Computed values

formula  space group  functional  density of states within about 0.2 eV of the Fermi energy [states/eV per atom]
InCu₂Sb  #11  DFT (PBEsol)  0.336